First-principles data

Q: What does DFT-PBEsol give for the niobium arsenide(110) surface (space group I4₁md) (7.3 Å film)?
A: The E_vac − EF is 4.12 eV.

Q: What does DFT-PBE give for the Al₃Ag(001) surface (space group C2/m) (14.9 Å film)?
A: The E_vac − EF is 4.24 eV.

Q: What does DFT-PBEsol give for the monoclinic cobalt monogermanide(100) surface (11.4 Å film)?
A: The E_vac − EF is 4.57 eV.

Q: What does DFT-PBE give for a (110)-oriented slab of InAu (about 8 Å thick, with Cu for the outermost Au)?
A: The E_vac − EF is 4.21 eV.